{"formula": "gas-phase addition Nb((CH3)3CN)(N(CH3)2)3 + BCl3 → Nb(BCl2NC(CH3)3)(N(CH3)2)3Cl", "xc": "ωB97M-V//ωB97X-D3(BJ)", "remark": "not checked against measurements", "enthalpy of the singlet transition state for step 1 of 2 relative to the separated reactants at 298 K [kJ mol⁻¹]": -8.5}
{"formula": "hydrogen interstitial (H_i) in a-In-Ga-Mg-O with In:Ga:Mg = 1:1:1", "case": "model 6 (154 atoms/cell), Fermi level at E_C, reservoir ½H2", "xc": "hybrid DFT (HSE06)", "remark": "a learned potential made the glass; not checked against measurements", "formation energy E^f[X^q] of the lowest-energy site, q = +1 [eV]": -0.65, "formation energy at the most stable site in charge state -1 (hydride only at charge -1) [eV]": 0.29}